1. hexagonal W2C3 (P63/mmc): HSE06+D3(BJ) frequency of the lowest Γ-point optical mode (negative values denote imaginary frequencies) -267.5 cm⁻¹
2. Hf2S (P63/mmc), +1.5% biaxial strain in the (0001) plane: HSE V/N 19.8 Å³/atom